First-principles data

CoNi$_{2}$Cd$_{3}$ [No. 123]
functional: r²SCAN
frequency of the lowest Γ-point optical mode (negative values denote imaginary frequencies): 97.85 cm⁻¹

LaPd$_{2}$Si [No. 166], on the lattice of LaPd2Ga
functional: optB88-vdW
frequency of the lowest Γ-point optical mode (negative values denote imaginary frequencies): 83.05 cm⁻¹

lonsdaleite silicon, +4.5% shear strain between [1-100] and [0001]
functional: PET-MAD-S 1.6 (machine-learned potential)
frequency of the lowest Γ-point optical mode (negative values denote imaginary frequencies): 122.2 cm⁻¹

TiCo$_{3}$Zn$_{2}$ [No. 123]
functional: GGA-PBEsol
frequency of the lowest Γ-point optical mode (negative values denote imaginary frequencies): 135.8 cm⁻¹

PdTe$_{5}$ [No. 10], +5.4% shear strain between [100] and [010]
functional: HSE
frequency of the lowest Γ-point optical mode (negative values denote imaginary frequencies): 41.33 cm⁻¹

BaSrCaAs2 [Cmc21]
functional: r²SCAN
frequency of the lowest Γ-point optical mode (negative values denote imaginary frequencies): 54.19 cm⁻¹
direction-averaged lattice contribution to the thermal conductivity at 300 K: 1.227 W m-1 K-1
orientation-averaged phonon thermal conductivity at 300 K for isotopically pure material: 1.234 W m-1 K-1

dihafnium silicide [No. 140], -1.2% biaxial strain in the (001) plane
functional: PET-OMAD-S (machine-learned potential)
frequency of the lowest Γ-point optical mode (negative values denote imaginary frequencies): 95.62 cm⁻¹

W$_{3}$Cr$_{5}$ [No. 123]
functional: MACE-MPA-0 (machine-learned potential)
frequency of the lowest Γ-point optical mode (negative values denote imaginary frequencies): 63.68 cm⁻¹

Sr$_{3}$GaPO$_{3}$ [No. 194]
functional: GGA-PBEsol
frequency of the lowest Γ-point optical mode (negative values denote imaginary frequencies): -164.5 cm⁻¹

Cs$_{3}$TaS$_{2}$Se$_{2}$ [No. 42]
functional: MACE-MPA-0 (machine-learned potential)
frequency of the lowest Γ-point optical mode (negative values denote imaginary frequencies): 30.07 cm⁻¹

hexagonal MnCoGe [No. 194], -1.5% uniaxial strain along [11-20]
functional: SevenNet-0 (machine-learned potential)
frequency of the lowest Γ-point optical mode (negative values denote imaginary frequencies): -87.65 cm⁻¹

NbCo$_{3}$Si$_{4}$ [No. 146]
functional: PET-OMat-S (machine-learned potential)
frequency of the lowest Γ-point optical mode (negative values denote imaginary frequencies): 111.9 cm⁻¹

AgLi$_{2}$PS$_{4}$ [No. 121], +6.75% shear strain between [100] and [001]
functional: r²SCAN
frequency of the lowest Γ-point optical mode (negative values denote imaginary frequencies): 53.24 cm⁻¹

CsNa2Bi [Pmmn]
functional: optB88-vdW
frequency of the lowest Γ-point optical mode (negative values denote imaginary frequencies): 42.00 cm⁻¹

ZrTe [P-6m2], -0.75% uniaxial strain along [11-20]
functional: r²SCAN
frequency of the lowest Γ-point optical mode (negative values denote imaginary frequencies): 198.0 cm⁻¹

ScHOSe [P21/m]
functional: r²SCAN
frequency of the lowest Γ-point optical mode (negative values denote imaginary frequencies): 102.9 cm⁻¹
average ε$_{∞}$: 6.324
long-wavelength index of refraction (isotropic average): 2.515

MgAu2Sn [Pm]
functional: SevenNet-l3i5 (machine-learned potential)
remark: doubtful
frequency of the lowest Γ-point optical mode (negative values denote imaginary frequencies): 34.43 cm⁻¹

CuAl [No. 221], +2.4% biaxial strain in the (001) plane
functional: DFT-LDA
frequency of the lowest Γ-point optical mode (negative values denote imaginary frequencies): 249.6 cm⁻¹

ordered MgBr$_{0.5}$I$_{1.5}$ [No. 6], +3% uniaxial strain along [010]
functional: r2SCAN+D3(BJ)
frequency of the lowest Γ-point optical mode (negative values denote imaginary frequencies): 64.03 cm⁻¹

Hf$_{2}$FeCoAl$_{8}$ [No. 139]
functional: HSE
frequency of the lowest Γ-point optical mode (negative values denote imaginary frequencies): 109.2 cm⁻¹

BiAlTe$_{3}$ [No. 11]
functional: r²SCAN
frequency of the lowest Γ-point optical mode (negative values denote imaginary frequencies): 17.67 cm⁻¹

Y$_{2}$CuNi [No. 123]
functional: GGA-PBEsol
frequency of the lowest Γ-point optical mode (negative values denote imaginary frequencies): 87.99 cm⁻¹
phonon-limited basal-plane resistivity at 300 K: 20.02 μΩ cm
ρ$_{c}$ (phonon-limited, 300 K): 21.15 μΩ cm
electron-phonon mass enhancement parameter λ: 0.521
electron mean free path at 300 K: 4.680 nm

TiAuCuZn [F-43m]
functional: HSE
frequency of the lowest Γ-point optical mode (negative values denote imaginary frequencies): 109.0 cm⁻¹

barium orthogermanate [No. 139], on the lattice of Ba2SnO4
functional: GGA-PBEsol
frequency of the lowest Γ-point optical mode (negative values denote imaginary frequencies): -175.4 cm⁻¹
average ε$_{∞}$: 4.542
long-wavelength index of refraction (isotropic average): 2.131
birefringence (n$_{e}$ − n$_{o}$): -0.086
experiment: unstrained Ba2GeO4 (orthorhombic, Pnma): refractive index = 1.83 (at 589 nm, least principal value)

FrRbAg2Te2 [P-3m1], on the lattice of FrKAg2Te2
functional: PET-MAD-S 1.6 (machine-learned potential)
frequency of the lowest Γ-point optical mode (negative values denote imaginary frequencies): 35.32 cm⁻¹

ordered Hf$_{0.2}$Ti$_{0.8}$S$_{2}$ [No. 12], -1.6% biaxial strain in the (001) plane
functional: rVV10
frequency of the lowest Γ-point optical mode (negative values denote imaginary frequencies): -73.31 cm⁻¹

NaAg2ScCl6 [R3]
functional: HSE
frequency of the lowest Γ-point optical mode (negative values denote imaginary frequencies): 26.48 cm⁻¹

Ca4Pt2FeNiN2 [I4/mmm], +1.6% biaxial strain in the (001) plane
functional: GGA-PBEsol
frequency of the lowest Γ-point optical mode (negative values denote imaginary frequencies): 25.95 cm⁻¹

Li$_{2}$SiSSe$_{2}$ [No. 44], on the lattice of Li2GeSSe2
functional: HSE
frequency of the lowest Γ-point optical mode (negative values denote imaginary frequencies): 61.22 cm⁻¹

RbLiSnCl$_{6}$ [No. 149], at 1 GPa
functional: r²SCAN
frequency of the lowest Γ-point optical mode (negative values denote imaginary frequencies): 49.65 cm⁻¹
average ε$_{∞}$: 2.641
long-wavelength index of refraction (isotropic average): 1.625
birefringence (n$_{e}$ − n$_{o}$): -0.070

Nb2Mn [I4/mcm]
functional: r²SCAN
frequency of the lowest Γ-point optical mode (negative values denote imaginary frequencies): 76.26 cm⁻¹

BeZnS$_{2}$ [No. 31]
functional: GGA-PBEsol
frequency of the lowest Γ-point optical mode (negative values denote imaginary frequencies): 86.12 cm⁻¹
average ε$_{∞}$: 5.766
direction-averaged lattice contribution to the thermal conductivity at 300 K: 20.82 W m-1 K-1
orientation-averaged phonon thermal conductivity at 300 K for isotopically pure material: 21.92 W m-1 K-1
long-wavelength index of refraction (isotropic average): 2.401